formula & space group & theory & remark & result \\
\hline
cubic CoGa(110)/cubic K2O(111) stack & - & r2SCAN+rVV10 & - & minimum distance across the interface d_min 3.30 Å; dipole potential step across the interface 2.86 eV \\
rhombohedral YI3(0001)/orthorhombic Al2TiO5(011) stack & - & r2SCAN+rVV10 & - & work per unit area to separate the interface into two free surfaces 0.206 J/m²; minimum distance across the interface d_min 3.23 Å; dipole potential step across the interface -0.160 eV \\
cubic PrMg(110)/W(110) (Im-3m) stack & - & r2SCAN+rVV10 & - & work per unit area to separate the interface into two free surfaces 3.02 J/m²; minimum distance across the interface d_min 2.84 Å; ΔΦ (PrMg relative to W) -1.43 eV \\
rhombohedral Pt2Te3(0001)/rhombohedral Bi2Se3(0001) stack & - & r2SCAN+rVV10 & this method failed a lab check: work of separation & work per unit area to separate the interface into two free surfaces 0.390 J/m² \\
orthorhombic InS(010)/TiO2(100) (P4_2/mnm) interface & - & r2SCAN+rVV10 with HSE06 band edges & - & ΔEv (InS relative to TiO2) 2.04 eV; ΔEc (InS relative to TiO2) 0.549 eV \\
hexagonal ZnO(10-10)/orthorhombic MgTi2O5(110) interface & - & r2SCAN+rVV10 with HSE06 band edges & - & ΔEv (ZnO relative to MgTi2O5) 0.743 eV; ΔEc (ZnO relative to MgTi2O5) -1.19 eV \\
cubic TlBr(110)/TiO2(112) (I4_1/amd) interface, coincidence cell 2 & - & r2SCAN+rVV10 with HSE06 band edges & - & ΔEv (TlBr relative to TiO2) 2.00 eV; ΔEc (TlBr relative to TiO2) 0.254 eV \\
trigonal SiO2(10-10)/rhombohedral Sr3P2O8(0001) interface & - & r2SCAN+rVV10 with HSE06 band edges & - & ΔEv (SiO2 relative to Sr3P2O8) -0.199 eV; ΔEc (SiO2 relative to Sr3P2O8) 0.131 eV \\
rhombohedral SrCeN2(10-14)/tetragonal Ba3SiO5(001) interface & - & r2SCAN+rVV10 with HSE06 band edges & - & ΔEv (SrCeN2 relative to Ba3SiO5) 1.23 eV; ΔEc (SrCeN2 relative to Ba3SiO5) -1.74 eV \\
hexagonal Ti2AlN(0001)/orthorhombic Co2Si(100) stack & - & r2SCAN+rVV10 & - & work per unit area to separate the interface into two free surfaces 5.47 J/m²; minimum distance across the interface d_min 2.15 Å; ΔΦ (Ti2AlN relative to Co2Si) 0.817 eV \\
cubic CaTe(100)/trigonal CaMg2Sb2(10-11) interface & - & r2SCAN+rVV10 with HSE06 band edges & - & ΔEv (CaTe relative to CaMg2Sb2) -1.07 eV; ΔEc (CaTe relative to CaMg2Sb2) -0.218 eV \\
Fm-3m VN(100) on P63/mmc Al5C3N(0001) & - & r2SCAN+rVV10 & - & minimum distance across the interface d_min 2.01 Å; dipole potential step across the interface 0.355 eV \\
cubic SrTl(100)/tetragonal CuPN2(101) stack & - & r2SCAN+rVV10 & - & minimum distance across the interface d_min 2.37 Å; dipole potential step across the interface -2.02 eV \\
I41md NbAs(103) on P63/mmc Mg(10-10) & - & r2SCAN+rVV10 & - & work per unit area to separate the interface into two free surfaces 1.57 J/m²; minimum distance across the interface d_min 2.49 Å; ΔΦ (NbAs relative to Mg) 1.26 eV \\
tetragonal ZrO2(100)/monoclinic Te2O5(001) stack & - & r2SCAN+rVV10 & - & work per unit area to separate the interface into two free surfaces 0.951 J/m²; minimum distance across the interface d_min 2.10 Å; dipole potential step across the interface -0.194 eV \\
cubic Ag3PO4(100)/cubic MgO(100) interface & - & r2SCAN+rVV10 with HSE06 band edges & - & ΔEv (Ag3PO4 relative to MgO) 0.265 eV; ΔEc (Ag3PO4 relative to MgO) -4.66 eV \\
Fm-3m NbN(100) on P41212 TeO2(101) & - & r2SCAN+rVV10 & this method failed a lab check: work of separation & work per unit area to separate the interface into two free surfaces 1.47 J/m² \\
P4/mmm Sr2Nb5O9(001) on I-4 Cu2ZnSnSe4(100) & - & r2SCAN+rVV10 & this method failed a lab check: work of separation & work per unit area to separate the interface into two free surfaces 1.50 J/m² \\
LaCuOSe & P4/nmm & r2SCAN & - & electronic dielectric permittivity εel (r2SCAN meta-GGA) 7.14 \\
monoclinic BiS2(10-1)/tetragonal BaTiO3(100) interface & - & r2SCAN+rVV10 with HSE06 band edges & - & ΔEv (BiS2 relative to BaTiO3) 2.13 eV; ΔEc (BiS2 relative to BaTiO3) 0.276 eV \\
single-layer TiS3/Sb(01-12) interface & - & r2SCAN+rVV10 & - & energy per unit area to separate the interface into unrelaxed slabs 0.370 J/m²; height of the monolayer above the substrate surface 3.40 Å; work function Φ of the contact 4.34 eV; sheet-induced vacuum level shift 0.668 eV \\
TiTaS4 in bilayer form & - & r2SCAN+rVV10 & this method failed a lab check: work of separation & energy per unit area required to separate the layers 0.339 J/m² \\
PtSeTe on Mo0.25W0.75Te2 & - & r2SCAN+rVV10 with HSE06 band edges & this method failed a lab check: barrier for holes & ΔEv (Mo0.25W0.75Te2 relative to PtSeTe) -0.0659 eV \\
hexagonal Al5C3N(0001)/cubic GaAs(110) stack & - & r2SCAN+rVV10 & - & work per unit area to separate the interface into two free surfaces 0.404 J/m²; minimum distance across the interface d_min 2.16 Å; dipole potential step across the interface -0.662 eV \\